crystal & symmetry & case & method & ΔE$_{f}$ [eV atom⁻¹] \\
\hline
FLiNi$_{3}$O$_{3}$ & P4/mmm & - & r2SCAN+U & -1.56 \\
Tl2Hg3S4 & Ibam & - & r2SCAN+rVV10 & -0.28 \\
SrHf3O4N2 & P1 & - & r2SCAN meta-GGA & -2.98 \\
Ba$_{3}$Bi$_{2}$Li & I4/mmm & - & DFT (PBE) & -0.82 \\
FrKS3 & Cmc21 & - & r2SCAN+rVV10 & -0.96 \\
Co$_{3}$Sn$_{4}$Ta$_{4}$ & P$\bar{4}$3m & - & r2SCAN meta-GGA & 0.00 \\
La2MnAlO6 & C2/m & - & r2SCAN+U & -3.33 \\
AsRhTe & P2$_{1}$3 & - & r2SCAN+rVV10 & -0.57 \\
Ba3TeS2 & P-3m1 & - & r2SCAN+rVV10 & -2.31 \\
CeNi2Pt3 & P6/mmm & - & DFT (PBE) & -0.63 \\
Au$_{3}$Ho & P2$_{1}$/m & - & DFT (PBE) & -0.71 \\
half-Heusler CoSbZr & - & - & r2SCAN+rVV10 & -0.78 \\
Cu$_{3}$NaTe$_{2}$ & R$\bar{3}$m & - & r2SCAN meta-GGA & -0.29 \\
Li2Th2Co15 & R-3m & - & r2SCAN meta-GGA & -0.02 \\
Ni$_{3}$O$_{6}$Rh & R3 & - & r2SCAN meta-GGA & -1.05 \\
Ga$_{6}$Ir$_{7}$Y$_{4}$ & Im$\bar{3}$m & - & DFT (PBE) & -0.75 \\
F$_{7}$Rb$_{3}$Si & Pm$\bar{3}$m & - & r2SCAN meta-GGA & -3.27 \\
AlBBaO$_{4}$ & F$\bar{4}$3m & - & r2SCAN meta-GGA & -3.06 \\
CuH$_{4}$Mn$_{2}$O$_{10}$Sn$_{2}$ & P2$_{1}$/c & - & PBE0 & -1.40 \\
Ba$_{2}$Cs$_{2}$O$_{9}$U$_{2}$ & C2 & without spin polarization & r2SCAN meta-GGA & -3.08 \\
MgN$_{2}$Ti & Fd$\bar{3}$m & - & r2SCAN meta-GGA & -1.56 \\
Ag$_{3}$GdIn$_{2}$ & R3m & - & r2SCAN meta-GGA & -0.17 \\
Li$_{4}$O$_{6}$OsSc & C2/m & - & r2SCAN meta-GGA & -2.29 \\
Cr$_{3}$Cs$_{2}$S$_{4}$ & Fmm2 & - & DFT (PBE) & -0.81 \\
SO$_{2}$ (sulfur(IV) oxide) & Aea2 & - & rev-vdW-DF2 & -1.08 \\
Cs2NaSbBr6 & Fm-3m & - & HSEsol & -1.42 \\
BeCMg & P4/nmm & - & r2SCAN+rVV10 & 0.03 \\
K2OsNbO6 & Fm-3m & - & r2SCAN meta-GGA & -2.13 \\
NaRh2Zn3 & P6/mmm & - & r2SCAN meta-GGA & -0.24 \\
LiOs & P-6m2 & - & r2SCAN meta-GGA & 0.17 \\
I$_{6}$Na$_{2}$Pt & P$\bar{3}$1m & - & r2SCAN+rVV10 & -0.62 \\
FeKO$_{6}$Si$_{2}$ & P1 & - & r2SCAN+U & -2.61 \\